Within HSE06 at r2SCAN's lattice, the O_C-Si_C associate in 4H-carborundum (4H polytype, charge 0, C1 symmetry) is found to have a mean separation of the defect's oxygen atom from 2 neighbouring silicon atoms of 1.665 angstrom.